Computed values

r²SCAN+D3(BJ)-ATM gives the (10-10) surface of Ti2Al (P-62m) (8.7 Å film) an electronic density of states near the Fermi level (within about 0.2 eV) of 0.748 states/eV per atom. LDA predicts that Ga2V6C (I4/mmm) has an electronic density of states near the Fermi level (within about 0.2 eV) of 0.850 states/eV per atom. optPBE-vdW gives a (010) film of RuIrCo3 (about 7 Å thick (on the ordered crystal's own axes), with Rh for the outermost Co) an electronic density of states near the Fermi level (within about 0.2 eV) of 1.543 states/eV per atom, a near-E_F spin polarization of -0.05 % and a largest atomic spin magnetic moment of 0.973 Bohr magnetons. HISS predicts that an AuMoV2(1 1 0) slab (P4/mmm) (slab thickness = 4.4 Å) has an electronic density of states near the Fermi level (within about 0.2 eV) of 0.618 states/eV per atom. HSE06 predicts that Ag5Ti2 (I4/mmm) has an electronic density of states near the Fermi level (within about 0.2 eV) of 0.270 states/eV per atom. r²SCAN gives a SnIn2(0 0 1) slab (C2/m) (slab thickness = 13.0 Å) an electronic density of states near the Fermi level (within about 0.2 eV) of 0.398 states/eV per atom. r²SCAN gives an eta-Mn3N2(1 1 0) slab (slab thickness = 7.9 Å) (remark: not the ground state) an electronic density of states near the Fermi level (within about 0.2 eV) of 0.391 states/eV per atom, a near-E_F spin polarization of 12.47 % and a largest atomic spin magnetic moment of 3.716 Bohr magnetons. r²SCAN gives a (100) slab of Pt7Mg3 (approximately 14 Å thick, {110} in cubic notation, with cadmium replacing the outermost magnesium) an electronic density of states near the Fermi level (within about 0.2 eV) of 0.605 states/eV per atom. mBEEF predicts that BaCa2Au2 (Cmc21) (remark: doubtful) has an electronic density of states near the Fermi level (within about 0.2 eV) of 0.690 states/eV per atom. PBEsol gives a Pb2RuNaO6(0 0 1) slab (P2_1/c) (slab thickness = 12.1 Å) an electronic density of states near the Fermi level (within about 0.2 eV) of 0.290 states/eV per atom, a near-E_F spin polarization of 45.77 % and a largest atomic spin magnetic moment of 0.795 Bohr magnetons. HSE06 predicts that MnTi2Te6 (C2/m) has an electronic density of states near the Fermi level (within about 0.2 eV) of 0.275 states/eV per atom, a near-E_F spin polarization of 48.97 % and a largest atomic spin magnetic moment of 4.050 Bohr magnetons. PBEsol predicts that a LaO3(0 0 1) slab (Cmcm) (slab thickness = 6.2 Å) has an electronic density of states near the Fermi level (within about 0.2 eV) of 0.522 states/eV per atom. r²SCAN+SOC gives a ZnAgSr2(1 1 0) slab (P4/mmm) (slab thickness = 5.4 Å) an electronic density of states near the Fermi level (within about 0.2 eV) of 0.924 states/eV per atom. PBEsol gives a Sc6As2S(0 1 0) slab (C2/m) (slab thickness = 3.7 Å) an electronic density of states near the Fermi level (within about 0.2 eV) of 1.384 states/eV per atom. optB86b-vdW predicts that a (10-11) slab of Al (~11 Å thick, outermost Al replaced by Cu) has an electronic density of states near the Fermi level (within about 0.2 eV) of 0.375 states/eV per atom. MS0 gives an AuSn(1 1 0) slab (Pm-3m) (slab thickness = 7.4 Å) an electronic density of states near the Fermi level (within about 0.2 eV) of 0.465 states/eV per atom. LDA predicts that the (100) surface of YFe2GeP (I4mm) (5.8 Å film) has an electronic density of states near the Fermi level (within about 0.2 eV) of 1.078 states/eV per atom, a near-E_F spin polarization of -33.48 % and a largest atomic spin magnetic moment of 0.924 Bohr magnetons. HSE06 gives a Sc4BBi2(0 0 1) slab (I4/mmm) (slab thickness = 22.4 Å) an electronic density of states near the Fermi level (within about 0.2 eV) of 0.642 states/eV per atom. r²SCAN predicts that a Sn6GaIn8(0001) slab (R-3) (slab thickness = 12.7 Å) has an electronic density of states near the Fermi level (within about 0.2 eV) of 0.457 states/eV per atom. r²SCAN predicts that a Pt5Rh5Nb2(1 0 0) slab (C2/m) (slab thickness = 15.6 Å) has an electronic density of states near the Fermi level (within about 0.2 eV) of 0.975 states/eV per atom. PBEsol gives a VWO4(1 0 0) slab (Pmn2_1) (slab thickness = 4.2 Å) an electronic density of states near the Fermi level (within about 0.2 eV) of 0.427 states/eV per atom, a near-E_F spin polarization of -42.57 % and a largest atomic spin magnetic moment of 0.668 Bohr magnetons. WC gives GaCr2C (R-3m) an electronic density of states near the Fermi level (within about 0.2 eV) of 0.700 states/eV per atom, an average band velocity magnitude at E_F of 2.554 10⁵ m/s, a near-E_F spin polarization of -11.89 % and a largest atomic spin magnetic moment of 0.819 Bohr magnetons. BEEF-vdW predicts that GaCu2Mn (Fm-3m) has an electronic density of states near the Fermi level (within about 0.2 eV) of 0.323 states/eV per atom, an average band velocity magnitude at E_F of 7.559 10⁵ m/s, a near-E_F spin polarization of -0.47 % and a largest atomic spin magnetic moment of 3.438 Bohr magnetons. LDA predicts that a (110) slab of GaCoGe (film thickness ~10 Å, plane indexed on the ordered lattice, Fe replacing the outermost Co atoms) has an electronic density of states near the Fermi level (within about 0.2 eV) of 0.809 states/eV per atom, a near-E_F spin polarization of -26.67 % and a largest atomic spin magnetic moment of 1.329 Bohr magnetons. r²SCAN predicts that a (0001) slab of SnGa2Mn2 (thickness ≈ 15 Å, indices referred to the ordered cell) has an electronic density of states near the Fermi level (within about 0.2 eV) of 0.623 states/eV per atom, a near-E_F spin polarization of -38.60 % and a largest atomic spin magnetic moment of 3.528 Bohr magnetons. r²SCAN+rVV10 gives La3CrAl3Ge2 (P-62m) an electronic density of states near the Fermi level (within about 0.2 eV) of 0.338 states/eV per atom, a near-E_F spin polarization of -16.57 % and a largest atomic spin magnetic moment of 3.393 Bohr magnetons. PBEsol predicts that a (110) slab of InAu2Y (~7 Å thick, outermost Au replaced by Cu) has an electronic density of states near the Fermi level (within about 0.2 eV) of 0.575 states/eV per atom. WC gives AgYLaMg (P4mm) an electronic density of states near the Fermi level (within about 0.2 eV) of 1.049 states/eV per atom and an average band velocity magnitude at E_F of 2.472 10⁵ m/s. r²SCAN gives a PbCa(1 1 0) slab (P4/mmm) (slab thickness = 10.1 Å) (remark: doubtful) an electronic density of states near the Fermi level (within about 0.2 eV) of 0.435 states/eV per atom. BLYP predicts that a CoTi2(1 0 0) slab (I4/mmm) (slab thickness = 11.8 Å) has an electronic density of states near the Fermi level (within about 0.2 eV) of 1.173 states/eV per atom, a near-E_F spin polarization of -1.61 % and a largest atomic spin magnetic moment of 0.557 Bohr magnetons. r²SCAN predicts that NiTi2As (P2_1/m) has an electronic density of states near the Fermi level (within about 0.2 eV) of 0.726 states/eV per atom. r²SCAN gives a CuPd2Sc3(10-10) slab (P-3m1) (slab thickness = 11.9 Å) an electronic density of states near the Fermi level (within about 0.2 eV) of 0.704 states/eV per atom.